Calculated properties

Boltzmann equation in r²SCAN+U, with Rb's mass set to 39.1 gives RbCoMn2O6 [P-31m] (temperature: 300, mass of: Rb, mass: 39.1) (remark: without scattering by spins) a κ$_{ph}$ ∥ c (300 K, phonon BTE, r2SCAN+U, mass of one atomic species changed) of 2.17 W m-1 K-1.